| formula | system | functional | remark | result |
|---|---|---|---|---|
| (101)-oriented α-cristobalite SiO2 with a single-silanol surface concentration of 4.9 × 10¹⁴ cm⁻² | C atom (in C4H9Cl2HfO; bonded to 3 H and C; one of 3 alike) of the adsorbed product of the step O-HfCl3* + tBuOH → O-HfCl2(OtBu)* + HCl (earlier: HfCl4 binds at O-H and loses Cl as HCl), surface concentration Γ = 0.61 nm⁻² | r²SCAN on r²SCAN+rVV10 geometries | the product may have lower forms | ground-state QTAIM charge of C -0.01 e; net Bader charge of the core-ionized carbon atom, core-hole charge included -1.08 e; adsorbate Bader electron gain in the core-hole state (overstates charge transfer) 0.08; max–min spread in initial-state C 1s chemical shifts among like atoms 0.34 eV |
| Ru(0001) with a quarter monolayer of atomic oxygen adsorbed at hcp hollows in a (2×2) arrangement | C atom (bonded to 2 H, C and I) of intact adsorbed EtI, surface concentration Γ = 0.99 nm⁻² | r²SCAN on r²SCAN+rVV10 geometries | - | ground-state QTAIM charge of C -0.17 e; net Bader charge of the core-ionized carbon atom, core-hole charge included -1.11 e; adsorbate Bader electron gain in the core-hole state (overstates charge transfer) 0.79 |